Calculated properties

Ti2NbSi2 (#127), under uniaxial strain of -1.5% in the [110] direction by PBEsol (remark: without LO-TO splitting) -> top zone-centre optical mode 483 1/cm
RuRh2In (Fm-3m) by HSE06 (remark: without LO-TO splitting) -> top zone-centre optical mode 195 1/cm
CaHfIr2Al (#119) by SOGGA11 (remark: without LO-TO splitting) -> top zone-centre optical mode 299 1/cm
VZrCrRu (#99), at the lattice parameters of TaZrCrRu by PBEsol (remark: without LO-TO splitting) -> top zone-centre optical mode 275 1/cm
Co2NiGe2 (#160), at a pressure of 4 GPa by r2SCAN (remark: without LO-TO splitting) -> top zone-centre optical mode 287 1/cm
CsCuI2 (#129) by r²SCAN+D4 (remark: without LO-TO splitting) -> top zone-centre optical mode 156 1/cm
Ba3BeN2O (#123) by r2SCAN (remark: without LO-TO splitting) -> top zone-centre optical mode 1197 1/cm
B20 MnGe, at a pressure of 15 GPa by HSE06 (remark: doubtful; without LO-TO splitting) -> top zone-centre optical mode 305 1/cm
BaMg2As2 (I4/mmm) by PBEsol (remark: without LO-TO splitting) -> top zone-centre optical mode 303 1/cm
Eu2BiSb2 (#71) by HSE06 (remark: without LO-TO splitting) -> top zone-centre optical mode 135 1/cm
Li2Al (Cmcm), on the lattice of Li2Ga by SevenNet-0 (machine-learned potential) (remark: without LO-TO splitting) -> top zone-centre optical mode 393 1/cm
D03 Cu3Al, (111)-plane biaxial strain: +2%, cell clamped out of plane by r2SCAN (remark: without LO-TO splitting) -> top zone-centre optical mode 295 1/cm